DFT results

Formula	Case	Theory	Remark	Result
near-interface arsenic vacancy in the HfO2/Ga-terminated GaAs(001) stack	1.8 Å into the GaAs from interface 1, the upper cation-terminated (001) face of GaAs against HfO2, site bonded to 4 Ga	r2SCAN	one site in one model; one charge is only metastable; the defect moves or rebonds away from this site; not converged with the cell's size; the same calculation in HSE06 missed its lab check	transition level above valence band of GaAs (-3/-4) 1.94 eV
GaSb-I	Ga_Sb center, N↑ − N↓ equivalent to 0 μB at q = 0 and 1 μB at q = -1	HISS	the spin is unsure; this method missed its lab check	transition level above valence band (0/-1) 0.19 eV; transition level below conduction band (0/-1) 0.89 eV
bare In0.5Ga0.5As(110)	O atom (bonded to As and 2 Ga of the surface) of reacted O3 (split into O2 (on As and Ga) and O (on As and Ga)), coverage 0.69 per nm²	r2SCAN+rVV10	the alloy is an ordered stand-in; other products may be lower	bond length O-As (to the surface) 1.85 Å; shortest bond length O-Ga (to the surface) 1.90 Å; longest bond length O-Ga (to the surface) 2.11 Å; height above the adsorbate-free surface's top heavy atom -1.2 Å
interstitially incorporated Ti in amorphous W50Si20N30	inserted into the largest voids, then relaxed, average over sites	r2SCAN	a learned potential made the glass	Bader charge of Ti (at the easiest hop's saddle) 1.41 e; Bader volume of Ti (at the easiest hop's saddle) 9.4 Å³; magnetic moment of Ti (at the easiest hop's saddle) 0 μB; distance from Ti to its nearest atom (at the easiest hop's saddle) 1.99 Å